First-principles data

r2SCAN+rVV10 gives CdHg2Te2S (No. 36) a formation energy per atom of -0.31 eV per atom.
r2SCAN+U gives In3VO7 (Cmcm) a formation energy per atom of -2.02 eV per atom.
r2SCAN predicts that Zn2NiSr3 (No. 62) has a ρ_calc of 4.25 g cm⁻³, an energy above the lowest-energy combination of other phases of 28 meV atom⁻¹, an E_coh of 2.30 eV per atom and a total density of states (TDOS) at EF of 0.54 per eV per atom.
r2SCAN gives kanonaite (AlMnSiO5) a site magnetic moment (max.) of 3.18 μB, a μ_0M_s of 0.00 T and an E(lowest non-FM order) − E(FM) of -75 meV per magnetic atom.
a search for surface states (r2SCAN) predicts that MgHfN2 (I41/amd) (face: (1 0 0)) has a calculated total extent of surface states into the band gap of 0.07 eV, a calculated extent of occupied surface states into the band gap of 0.07 eV and a calculated extension of empty surface states into the gap from the conduction band edge of 0.00 eV.
HSE06 predicts that InSiS3 (No. 162) has a calculated band gap of 1.99 eV.
r2SCAN+rVV10 predicts that the (001) InSbSe3 surface (No. 62) has a surface energy γ of 0.19 J/m².
a hydrogen-like model (on r2SCAN+rVV10's band mass) gives an interstitial Na atom in Ga4CdSb4S (No. 160) (remark: a hydrogen-like estimate) a donor energy level below the bottom of the conduction band of 0.01 eV and a distance of the deepest charge transition level from the closer band edge of 0.01 eV.
r2SCAN+U gives a neutral vacant O site in manganochromite (Cr2MnO4) (under oxygen-rich conditions) an E_form of 5.65 eV.
r2SCAN gives TiGa2Ni3O8 (No. 166) a site magnetic moment (max.) of 1.63 μB, a μ_0M_s of 0.00 T and an E(lowest non-FM order) − E(FM) of -7 meV per magnetic atom.
r2SCAN predicts that ReW2Ti (No. 71) has an average volume per atom of 15.5 Å³ per atom.
r2SCAN predicts that Ga2Ca4N (No. 141) has a magnetic moment per atom of 0.00 μ_B/atom.
r2SCAN predicts that the (111) surface of MnSn15O32 (Fmmm) has a surface energy γ of 1.75 J/m².
r2SCAN predicts that the (11-21) InRhHo surface (No. 189) (remark: on the RhIn side of (11−21), with the saddle 0.78 eV below the gas) has a r²SCAN barrier height Eb for dissociative chemisorption of gaseous H2O of 0.00 eV.
r2SCAN gives CoMo3B3 (No. 63) a modulus of rigidity of 208 GPa and a Young's modulus of 516 GPa.
RPBE predicts that the (100) Ta3Zr2Si4 surface (No. 14) (remark: on (100), next to Si, Ta and Zr) has an E_ads(dissociated H2, adjacent fragments, RPBE) of -0.56 eV.
r2SCAN gives a neutral Cu vacancy in Mg2IrCu3 (R-3m) (Cu-rich) an E_form of 1.24 eV.
r2SCAN+U+rVV10 predicts that the (001) surface of α-MnMoO4 (C2/m) has a surface energy γ of 0.54 J/m².
r2SCAN predicts that ZrSb (No. 63) has a formation energy per atom of -0.81 eV per atom.
r2SCAN predicts that Pt6MnTa (No. 123) has a magnetic moment per atom of 0.62 μ_B/atom.
r2SCAN gives an interstitial Zn atom in CuMnAs (No. 62) (remark: may include the filling of a band, for that concentration alone, with the framework broken) a Zn binding energy (one added atom) of -2.66 eV.
r2SCAN predicts that Mo4FeSr5O15 (No. 12) has an average volume per atom of 12.5 Å³ per atom.
r2SCAN gives AlCoSc (No. 38) (remark: 29% if the elements aren't told apart) a percentage area of the main crystallographic form in the equilibrium habit of 20 %.
r2SCAN+rVV10 predicts that the (10-3) ScSe3 surface (No. 11) has a surface energy γ of 0.26 J/m².
r2SCAN gives V2CP MAX phase (No. 194) a magnetic moment per atom of 0.00 μ_B/atom.
r2SCAN predicts that MgSrAsF (No. 129) has a ρ_calc of 4.11 g cm⁻³, an energy above the lowest-energy combination of other phases of 19 meV atom⁻¹ and an E_coh of 4.11 eV per atom.
r2SCAN+rVV10 predicts that TiCuF6 (No. 2) has a modulus of rigidity of 27 GPa and a Young's modulus of 65 GPa.
HSE06 predicts that Na2RuONBr5 (Pnma) has a calculated band gap of 3.08 eV.
r2SCAN+rVV10 gives CuIn31Te16S32 (Cm) (remark: the magnetic order is undecided) a site magnetic moment (max.) of 0.44 μB, a μ_0M_s of 0.01 T and an E(lowest non-FM order) − E(FM) of 0.0 meV per magnetic atom.
r2SCAN gives CdAg2SiTe4 (No. 82) (elements: metals) a minimum site-exchange energy of two unlike atoms of 0.19 eV.
r2SCAN gives an interstitial Cu atom in Cd3MgTe4 (No. 215) an effective volume of one added copper atom of 20.2 Å³ and a change in total magnetic moment of the cell on adding one Cu atom of 0.00 μB.
r2SCAN predicts that a dilute Cu solute in Fe3Co7 (C2/m) has a solution enthalpy ΔH_sol of copper of 0.29 eV, a solution energy of Cu at the solubility limit of 0.29 eV, a volume change per Cu solute atom of -0.2 Å³ and a heat of solution at saturation minus that from the element of 0.00 eV.